Calculated properties

PtNi5Ga2 [I4/mmm] by DFT (PBEsol) -> near-Fermi-level density of states (DOS, window half-width ≈ 0.4 eV) 0.973 states/eV per atom, spin polarization ratio near the Fermi energy -26.81 %, largest on-site spin moment 0.336 μB
rhombohedral HfZr2NbN4 [R3m] by DFT (PBEsol) -> C33 443.7 GPa, C44 213.0 GPa, Poisson's ratio from the Hill-averaged bulk and shear moduli 0.261, aggregate compressional wave velocity VP 7.351 km/s, speed of sound (shear waves, polycrystal) 4.181 km/s, elastic-constant Debye temperature TD 615.6 K
bandylite (H4CuBO4Cl), Cl_{Cu} (q = 0) defect, 44-atom supercell by r2SCAN meta-GGA -> largest on-site spin moment 0.750 μB
rhombohedral Cu2SnCl6 [R-3] by r2SCAN+D3(BJ) -> mean atomic volume 23 Å3/atom
Ti2Nb2In [C2/m] by MS-B86bl -> near-Fermi-level density of states (DOS, window half-width ≈ 0.2 eV) 1.097 states/eV per atom
monoclinic NdScO4 [Cm] by DFT (PBEsol) -> density 5.772 g/cm3, mean nearest-neighbor separation 1.918 Å, mean nearest-neighbour (NN) distance of scandium for a coordination number of 7 2.214 Å, mean nearest-neighbour (NN) distance of neodymium for a coordination number of 7 2.367 Å
Hf3Zr2Se10, Sn substituting for Zr in a sheet, 1 in 4 by mBEEF -> E_vac − E_VBM 6.3 eV
trigonal RuCo2Ag [P3m1], (11-20) face, 7.9 Å thick film by rev-vdW-DF2 -> near-Fermi-level density of states (DOS, window half-width ≈ 0.2 eV) 1.212 states/eV per atom, spin polarization ratio near the Fermi energy -26.16 %, largest on-site spin moment 1.842 μB
tetragonal Sc4CSn2 [I4/mmm], (001) face, 22.2 Å thick film by PET-MAD-S 1.6 (machine-learned potential) -> surface energy γ 0.8 J m-2
Hf3VC2As2 [P3m1], neutral Hf vacancy (site 3 of 3), 32-atom cell, from the pure elements by r2SCAN meta-GGA -> E_form 5.0 eV
monoclinic Nb2WSe2S4 [Cm] by GFN1-xTB (tight binding) -> near-Fermi-level density of states (DOS, window half-width ≈ 0.4 eV) 0.670 states/eV per atom
RbScHgBr6 [P312], neutral H interstitial, 27-atom cell, from the pure elements by r2SCAN meta-GGA (remark: doubtful: a missing or small moment may come from starting with too little spin, or none) -> E_form 1.6 eV
hexagonal TiB2, (10-11) face, 6.1 Å thick film by DFT (PBEsol) -> near-Fermi-level density of states (DOS, window half-width ≈ 0.2 eV) 0.353 states/eV per atom
orthorhombic Ta2RuCo3Ni2 [Cmmm] by DFT (PBEsol) -> theoretical bandgap 0.0 eV
rhombohedral CoAg2Al2 [R3m], (11-20) face, 5.6 Å thick film by DFT (PBEsol) -> near-Fermi-level density of states (DOS, window half-width ≈ 0.2 eV) 0.654 states/eV per atom, spin polarization ratio near the Fermi energy -39.14 %, largest on-site spin moment 1.493 μB
monoclinic Y2In2SeS5 [Cm] by HSE06+D3 -> mean shortest distance from Se to any other atom 2.753 Å, mean shortest distance from S to any other atom 2.494 Å
orthorhombic Ru4Ni [Immm] by DFT (PBEsol) -> formation energy from the elements 0.1 eV atom⁻¹
YWN3 [Pmc21] by HSE06 hybrid DFT -> mean atomic volume 13 Å3/atom
cubic CaMgGa2 [Fm-3m], In_{Mg} defect, site fraction 1/8 by PET-OMat-S (machine-learned potential) -> energy of substitution 0.2 eV
T′-La2CuO4 [I4/mmm] by r2SCAN meta-GGA -> near-Fermi-level density of states (DOS, window half-width ≈ 0.4 eV) 0.143 states/eV per atom
Lu2MoO6 [I-42m], (101) surface, 7.7 Å film by r2SCAN meta-GGA -> electron affinity χ 3.1 eV
orthorhombic PdAu14In [Amm2], V_{Au} (q = 0) defect (site 4 of 7), 32-atom supercell by r2SCAN meta-GGA -> near-Fermi-level density of states (DOS, window half-width ≈ 0.4 eV) 0.274 states/eV per atom
Ca2B2SiO7 [P-421m], Y substituting for Ca, 1 in 8 by HLE17 -> total magnetization of the cell 0.994 μB, largest on-site spin moment 0.582 μB
stannite Cu2ZnGeS4 [I-42m], Fe_{Ge} defect, site fraction 1/4 by SevenNet-l3i5 (machine-learned potential) -> energy of substitution 0.3 eV